Simulation summary

When Sc3Ru2Tl (P4/mmm) (on the lattice of Sc3Ru2Al) is calculated with SG4, the density of states within about 0.2 eV of the Fermi level is 0.412 states/eV per atom.
When TiVN (No. 129) is calculated with PBEsol, the energy of formation is -1.33 eV/atom.